| Compound | Space group | Functional | Result | experiment |
|---|---|---|---|---|
| Ag24RuP7Te32 | Cm, monoclinic | r2SCAN+rVV10 | density 6.23 g/cm^3; energy relative to the most stable decomposition products 129 meV/atom; cohesive energy Ec 2.89 eV/atom; electronic DOS g(EF) 0.00 per eV per atom | - |
| Ag4CuF5 | I4/m, tetragonal | r2SCAN meta-GGA | density 6.97 g/cm^3; energy relative to the most stable decomposition products 12 meV/atom; cohesive energy Ec 3.24 eV/atom; electronic DOS g(EF) 0.16 per eV per atom | - |
| Hf2Cr2C3 | C2/m | r2SCAN meta-GGA | density 10.00 g/cm^3; energy relative to the most stable decomposition products 56 meV/atom; cohesive energy Ec 6.64 eV/atom; electronic DOS g(EF) 0.35 per eV per atom | - |
| Sc2MgIr3 | Cmmm, orthorhombic | r2SCAN meta-GGA | density 12.00 g/cm^3; energy relative to the most stable decomposition products 0 meV/atom; cohesive energy Ec 6.09 eV/atom; electronic DOS g(EF) 0.31 per eV per atom | - |
| LiNb5Ru6 | Immm, orthorhombic | r2SCAN meta-GGA | density 9.80 g/cm^3; energy relative to the most stable decomposition products 29 meV/atom; cohesive energy Ec 6.25 eV/atom; electronic DOS g(EF) 0.54 per eV per atom | - |
| MoTe | P6_3/m, hexagonal | DFT (PBEsol) | density 7.04 g/cm^3; energy relative to the most stable decomposition products 18 meV/atom; electronic DOS g(EF) 0.47 per eV per atom | - |
| BiIn4Te3 | I4/mmm, tetragonal | r2SCAN+rVV10 | density 7.35 g/cm^3; energy relative to the most stable decomposition products 26 meV/atom; cohesive energy Ec 2.89 eV/atom; electronic DOS g(EF) 0.35 per eV per atom | - |
| β-As2Te3 | R-3m | r2SCAN+D4 | density 6.20 g/cm^3 | As2Te3 (monoclinic, C2/m): density 6.25 g/cm³ |
| Ba2ZnAs2 | Ibam, orthorhombic | r2SCAN meta-GGA | density 5.29 g/cm^3; energy relative to the most stable decomposition products -65 meV/atom; cohesive energy Ec 3.42 eV/atom | - |
| NaI3O8 | P-4, tetragonal | r2SCAN meta-GGA | density 4.61 g/cm^3; energy relative to the most stable decomposition products -16 meV/atom; cohesive energy Ec 2.84 eV/atom | - |
| Lu15ScZr16O56 | C2, monoclinic | r2SCAN meta-GGA | density 6.05 g/cm^3; energy relative to the most stable decomposition products 136 meV/atom; cohesive energy Ec 7.30 eV/atom | - |
| ScOsGe | P-62m, hexagonal | r2SCAN meta-GGA | density 10.61 g/cm^3; energy relative to the most stable decomposition products -60 meV/atom; cohesive energy Ec 6.04 eV/atom; electronic DOS g(EF) 0.25 per eV per atom | - |
| Cu2CdGeTe2S2 | C2 | r2SCAN+rVV10 | density 5.57 g/cm^3; energy relative to the most stable decomposition products 39 meV/atom; cohesive energy Ec 3.43 eV/atom | - |
| double perovskite strontium aluminum niobate | - | r2SCAN+rVV10 | density 5.54 g/cm^3; energy relative to the most stable decomposition products -66 meV/atom; cohesive energy Ec 6.50 eV/atom | - |
| CsBiNb2O7 | Pmc2_1, orthorhombic | r2SCAN meta-GGA | density 6.19 g/cm^3; energy relative to the most stable decomposition products -5 meV/atom; cohesive energy Ec 5.75 eV/atom | - |
| La4Sc4BO11 | C2/m | r2SCAN meta-GGA | density 5.46 g/cm^3; cohesive energy Ec 6.72 eV/atom | - |
| GeSb2Se4 | R-3m, rhombohedral | r2SCAN+rVV10 | density 5.83 g/cm^3; energy relative to the most stable decomposition products 30 meV/atom; cohesive energy Ec 3.15 eV/atom | - |
| Cu2Ga2Te3Se | C2 | r2SCAN+rVV10 | density 5.93 g/cm^3; energy relative to the most stable decomposition products 12 meV/atom; cohesive energy Ec 3.44 eV/atom | - |
| BaWN3 | P2_1/c, monoclinic | r2SCAN meta-GGA | density 7.19 g/cm^3; energy relative to the most stable decomposition products 37 meV/atom; cohesive energy Ec 5.67 eV/atom | - |
| Pd4Au3Zn | I4/mmm | r2SCAN meta-GGA | density 14.29 g/cm^3; energy relative to the most stable decomposition products 22 meV/atom; cohesive energy Ec 3.73 eV/atom; electronic DOS g(EF) 0.50 per eV per atom | - |
| KFeF4 (potassium tetrafluoroferrate(III)) | Cmcm, orthorhombic | r2SCAN+U | density 3.10 g/cm^3; energy relative to the most stable decomposition products -13 meV/atom | - |
| AgGeAsSe | R3m, rhombohedral | r2SCAN+rVV10 | density 5.70 g/cm^3; energy relative to the most stable decomposition products 93 meV/atom; cohesive energy Ec 3.31 eV/atom; electronic DOS g(EF) 0.11 per eV per atom | - |
| Hf3Te4 | P6_3/m, hexagonal | r2SCAN+rVV10 | density 8.61 g/cm^3; energy relative to the most stable decomposition products 13 meV/atom; cohesive energy Ec 5.18 eV/atom; electronic DOS g(EF) 0.31 per eV per atom | - |
| Ni6AlSi | P4/mmm, tetragonal | r2SCAN meta-GGA | density 7.92 g/cm^3; energy relative to the most stable decomposition products -1 meV/atom; cohesive energy Ec 4.95 eV/atom; electronic DOS g(EF) 0.66 per eV per atom | - |